Calculated properties

PBE0-D3(BJ)/SMD//B3LYP-D4 run on Si-Si bond rupture of SiHF-Si under attack by HF2⁻ (with NH4⁺) in aqueous solution, on an edge of a ten-atom cage of silicon with H caps, as on a (100) face (cluster model), associative reaction path, 1 M etchant as a preformed complex, 3 added explicit waters (remark: this method missed its lab check; the change with temperature is unreliable) finished: log₁₀(k_TST/s⁻¹) per bond (80 °C, [preassociated etchant] = 1 M) = 1.4
LC-ωPBE-D3(BJ)/SMD//B3LYP-D4 run on the aqueous cleavage of the Ga-N bond of Ga(OH)F(H2O)-NHGa(OH)2(H2O) (a cluster model of GaN) by HF with H3O⁺, 3 further explicit waters, etchant at 1 mol/L, its parts already together, a path on which the metal first binds the new group (remark: this method missed its lab check; the change with temperature is unreliable; the metal has fewer neighbors than in many solids, so may react far more easily than its film; the metal may hold too few waters; ωB97M-V's barriers on metals are below measured ones; forms with a further bridge, which can be much lower, were left out) finished: log₁₀(k_TST/s⁻¹) per bond (80 °C, [preassociated etchant] = 1 M) = 1.1
ωB97M-V/C-PCM//B3LYP-D4 run on the aqueous cleavage of the Si-N bond of Si(NH2)3-NH2 (a cluster model of silicon nitride) by water, 6 further explicit waters, in pure water, associative path (remark: this method missed its lab check; the change with temperature is unreliable; ωB97M-V's Si-N barriers are far below those from measured etch rates) finished: per-bond log10 TST rate (rate in s⁻¹) in water alone at T = 80 °C = -1.4, per-bond log10 TST rate (rate in s⁻¹) in water alone at T = 160 °C = -0.3
r2SCAN-D4/SMD//B3LYP-D4 run on Si-O bond breaking by H3PO4(aq) in SiO2 modeled as a Si(OH)F2-OSiH3 cluster, no extra explicit H2O, [etchant] = 1 M, associative mechanism (remark: this method missed its lab check; the change with temperature is unreliable) finished: log10 of the per-bond transition state theory rate in s⁻¹ at 80 °C in 1 M etchant = 3.8, log10 of the per-bond transition state theory rate in s⁻¹ at 160 °C in 1 M etchant = 3.8
PBE0-D3(BJ)/SMD//B3LYP-D4 run on cleavage of the Si–C bond in SiF3-CH2CH2SiH3 (model cluster for SiC or SiCO) by aqueous HF2⁻, 3 additional explicit H₂O, etchant at 1 mol L⁻¹, associative reaction path (remark: this method missed its lab check; the change with temperature is unreliable; B3LYP-D4 and ωB97M-V disagree, so the saddle may be misplaced) finished: log10 of the per-bond transition state theory rate in s⁻¹ at 80 °C in 1 M etchant = -5.9
r2SCAN-D4/SMD//B3LYP-D4 run on the aqueous cleavage of the Si-H bond of Si(OSiH3)2(SiH3)-H (a cluster model of silicon's native oxide) by HF with H3O⁺, 3 further explicit waters, etchant at 1 mol/L, its parts already together, associative path (remark: this method missed its lab check; the change with temperature is unreliable) finished: log₁₀(k_TST/s⁻¹) per bond (80 °C, [preassociated etchant] = 1 M) = 1.2
DLPNO-CCSD(T)/CBS//B3LYP-D4 plus ωB97M-V/SMD solvation run on the aqueous cleavage of the Si-N bond of Si(NH2)2(OH)-NHSiH3 (a cluster model of silicon nitride) by F⁻, no further explicit waters, etchant at 1 mol/L, associative path (remark: this method missed its lab check; the change with temperature is unreliable; with so few waters the barrier may be far off; ωB97M-V's Si-N barriers are far below those from measured etch rates) finished: log10 of the per-bond transition state theory rate in s⁻¹ at 80 °C in 1 M etchant = 2.3
DLPNO-CCSD(T)/CBS//B3LYP-D4 plus ωB97M-V/SMD solvation run on NH3-induced Si–Si bond breaking in the water-solvated silicon model cluster SiH3-SiH3, direct reaction in 1 M etchant without forming an adduct, 3 extra explicit solvent waters (remark: this method missed its lab check; rough, as its top isn't a saddle) finished: log10 of the per-bond transition state theory rate in s⁻¹ at 25 °C in 1 M etchant = -13.7
ωB97M-V/C-PCM//B3LYP-D4 run on cleavage by F⁻ with NH4⁺ of the Si–N bond of Si(OSiH3)2(NH2)–NHSiH3, a silicon oxynitride cluster, in aqueous medium, associative reaction path, 1 M etchant as a preformed complex, 3 added explicit waters (remark: this method missed its lab check; the change with temperature is unreliable; ωB97M-V's Si-N barriers are far below those from measured etch rates) finished: log₁₀(k_TST/s⁻¹) per bond (80 °C, [preassociated etchant] = 1 M) = 5.1
ωB97M-V/C-PCM//B3LYP-D4 run on H3O⁺-mediated Si–N hydrolysis in the SiN_x cluster model Si(NHSiH3)2F-NHSiH3 in aqueous acid, 3 additional explicit H₂O, etchant at 1 mol L⁻¹, associative reaction path (remark: this method missed its lab check; ωB97M-V's Si-N barriers are far below those from measured etch rates) finished: log10 of the per-bond transition state theory rate in s⁻¹ at 25 °C in 1 M etchant = 5.1
r2SCAN-D4/SMD//B3LYP-D4 run on the aqueous cleavage of the Sn-O bond of Sn(OH)3-OSn(OH)3 (a cluster model of SnO2) by water, 4 further explicit waters, in pure water, hydrolysis (remark: this method missed its lab check; the change with temperature is unreliable; the metal has fewer neighbors than in many solids, so may react far more easily than its film; the metal may hold too few waters; ωB97M-V's barriers on metals are below measured ones; forms with a further bridge, which can be much lower, were left out) finished: per-bond log10 TST rate (rate in s⁻¹) in water alone at T = 80 °C = 7.1, per-bond log10 TST rate (rate in s⁻¹) in water alone at T = 160 °C = 8.2
ωB97M-V/C-PCM//B3LYP-D4 run on Ge–O bond breaking by HF(aq) in the oxide of SiGe modeled as a Ge(OH)3-OSiH3 cluster, 4 additional explicit H₂O, etchant at 1 mol L⁻¹, associative reaction path (remark: this method missed its lab check; the change with temperature is unreliable) finished: log10 of the per-bond transition state theory rate in s⁻¹ at 80 °C in 1 M etchant = 5.5
LC-ωPBE-D3(BJ)/SMD//B3LYP-D4 run on the aqueous oxidation of the Ge-Si bond of GeH(SiH3)(OH)-SiH3 (a cluster model of SiGe) by H2SO5, 3 further explicit waters, etchant at 1 mol/L, its parts already together, one-step oxidation (remark: this method missed its lab check; the change with temperature is unreliable; ωB97M-V's barriers for Ge and SiGe are far above those from measured etch rates) finished: log₁₀(k_TST/s⁻¹) per bond (80 °C, [preassociated etchant] = 1 M) = -2.8, log₁₀(k_TST/s⁻¹) per bond (130 °C, [preassociated etchant] = 1 M) = -2.1
ωB97M-V/C-PCM//B3LYP-D4 run on aqueous cleavage of the Ga-O bond of Ga(OH)2(H2O)-OIn(OH)2(H2O) (a cluster model of an oxide of In, Ga, Zn or Sn, such as IGZO or ITO) by oxalic acid, 3 additional explicit H₂O, etchant at 1 mol L⁻¹, path starting with binding of the new group at the metal center (remark: this method missed its lab check; the change with temperature is unreliable; the metal has fewer neighbors than in many solids, so may react far more easily than its film; the metal may hold too few waters; ωB97M-V's barriers on metals are below measured ones; forms with a further bridge, which can be much lower, were left out) finished: log10 of the per-bond transition state theory rate in s⁻¹ at 80 °C in 1 M etchant = 5.5
PBE0-D3(BJ)/SMD//B3LYP-D4 run on Si–N bond cleavage by aqueous HF2⁻ in the silicon nitride cluster model Si(OH)3-NHSi(NH2)3, 3 additional explicit H₂O, etchant at 1 mol L⁻¹, associative reaction path (remark: this method missed its lab check; the change with temperature is unreliable; ωB97M-V's Si-N barriers are far below those from measured etch rates) finished: log10 of the per-bond transition state theory rate in s⁻¹ at 80 °C in 1 M etchant = 2.7
DLPNO-CCSD(T)/CBS//B3LYP-D4 plus ωB97M-V/SMD solvation run on Si-O bond-breaking step in wet etching of SiO2 (modeled by the Si(OH)2F-OSiH3 cluster) by liquid water, no extra explicit H2O, [etchant] = 1 M, associative mechanism (remark: this method missed its lab check; the change with temperature is unreliable) finished: per-bond log10 TST rate (rate in s⁻¹) in water alone at T = 80 °C = -8.1, per-bond log10 TST rate (rate in s⁻¹) in water alone at T = 160 °C = -5.2